## M-SmTaO₄
the free ion's multiplets results
effective paramagnetic moment μ_eff of the isolated f-electron ion at 300 K: 1.6 μB

## LuHCl₂ [R3m, rhombohedral]
r²SCAN+rVV10 results
average volume per atom: 18 Å^3/atom

## LaPdSi₃ [I4mm, tetragonal]
r²SCAN results
solar absorptance of a flat surface: 42 %
plasmonic quality factor −ε_1/ε_2 at 300 nm: 0.35
optical reflectivity at a wavelength of 300 nm: 54 %
visible light transmittance of a film 10 nm thick: 19 %
reflectance contrast between polarisations at 300 nm: 7 points
intermediate-to-maximum principal plasma frequency ratio: 1

## CaCl₂F₁₂ [P4/nbm, tetragonal]
r²SCAN results
crystal density: 2.74 g/cm³
energy relative to competing phases: 155 meV per atom
cohesive energy: 2.24 eV per atom

## CsGe₃NbO₉ [R32, rhombohedral]
r²SCAN, of the electrons alone, at long wavelengths results
optical refractive index: 1.680
optical birefringence: 0.015

## Zr₂AuH₂ [I4/mmm, tetragonal]
r²SCAN results
average volume per atom: 13 Å^3/atom

## Li₂PdCd [Fm-3m, cubic]
r²SCAN results
width of the hyperbolic energy window: 0.00 eV
chroma C*: 15
perceptual lightness L*: 90
a* (CIE 1976 L*a*b*): 5
b* value: 14
smallest principal value of ħω_p: 7.52 eV

## K₂UO₄ [Pbam, orthorhombic], temperature: 300
Boltzmann equation in r²SCAN results
κ_l,avg (300 K, phonon BTE, r2SCAN): 4.59 W/mK

## InTiTaO₆ [P2₁/c, monoclinic]
HSE06 results
heat of formation: -2.7 eV per atom

## RuPdAl₂ [Fm-3m, cubic]
r²SCAN results
width of the hyperbolic energy window: 0.00 eV
chroma C*: 6
perceptual lightness L*: 73
a* (CIE 1976 L*a*b*): 6
b* value: 3
smallest principal value of ħω_p: 4.90 eV

## LiScRuSn [F-43m, cubic]
GGA-PBE results
crystal density: 6.62 g/cm³
energy relative to competing phases: 35 meV per atom
cohesive energy: 4.37 eV per atom
N(E_F): 0.83 per eV per atom

## Y₆Cu₃I₂₅ [Cm, monoclinic], gap: HSE06, wavelength: 589, thickness: 500
r²SCAN+rVV10 with independent particles and HSE06's gap, at long wavelengths results
index of refraction n(λ → ∞) at the independent-particle level: 2.14
long-wavelength birefringence in the independent-particle approximation: 0.203

## LaI2 [I4/mmm]
r²SCAN+rVV10, from the Fermi surface results
mean plasma frequency: 2.46 eV

## CsCuCdI₆ [P2, monoclinic]
r²SCAN+rVV10 results
crystal density: 4.68 g/cm³
energy relative to competing phases: 77 meV per atom
cohesive energy: 2.30 eV per atom

## SrHgTl2 [P4/mmm], wavelength: 532, thickness: 10
PBEsol, for the best-conducting or the mean polarisation results
lowest plasmon energy for the most conductive or the average polarisation: 9.54 eV

## Cs2TeS2 [Cmc21]
r²SCAN, of the electrons alone, at long wavelengths results
optical birefringence: 0.430
optical refractive index: 2.174

## SbSeI [F-43m, cubic]
r²SCAN+rVV10 results
maximum eigenvalue of the hole effective-mass tensor: 3.687 m₀
VB1–VB2 splitting at the VBM: 0.13 eV
electron DOS effective mass m*_DOS (limited): 1.59 m₀

## B2 PdAl
r²SCAN results
average volume per atom: 14 Å^3/atom

## LiYPt2As2 [P63/mmc]
isotropic Eliashberg theory in PBEsol results
superconducting T_c within the isotropic approximation to Eliashberg theory: 2.4 K

## Hf₂BeZnB [Amm2, orthorhombic]
PBEsol with the coupling to phonons results
Sommerfeld constant γ: 4.98 mJ/(mol K²)

## B2 HoZn
r²SCAN results
remark: 4f levels left out
calculated band gap: 0.0 eV

## NaScS₂ [R-3m, rhombohedral]
r²SCAN results
heat of formation: -2.0 eV per atom

## NaTlBa₂Te₄ [I-42m, tetragonal]
r²SCAN results
remark: without LO-TO splitting
top zone-centre optical mode: 142 1/cm

## LiAs3O4Cl2 [P1]
r²SCAN+rVV10 results
average volume per atom: 16 Å^3/atom

## KNaCa2Cl6 [R3]
r²SCAN results
heat of formation: -2.5 eV per atom

## RbIO₂F₂ [P2₁, monoclinic]
r²SCAN+rVV10 results
magnetic moment per atom: 0.0 μB/atom

## PtB [R-3m]
r²SCAN results
magnetic moment per atom: 0.0 μB/atom

## RbBO2 [R-3c]
r²SCAN+rVV10 results
crystal density: 3.41 g/cm³
energy relative to competing phases: -43 meV per atom
cohesive energy: 5.68 eV per atom

## PdGeS₃ [Cmmm, orthorhombic]
r²SCAN results
average volume per atom: 22 Å^3/atom

## K₂P₂S₆ [Immm, orthorhombic]
time-dependent LDA results
energy loss at the strongest EEL peak by time-dependent density functional theory: 18.5 eV

## CsLaW2O8 [P-3m1]
r²SCAN results
ε_∞: 2.67
lowest optical phonon frequency at Γ: 34 1/cm
max. Gamma-point phonon frequency (incl. LO/TO splitting): 986 1/cm

## Te₇O₁₂F₄ [P1, triclinic]
r²SCAN+rVV10 results
magnetic moment per atom: 0.0 μB/atom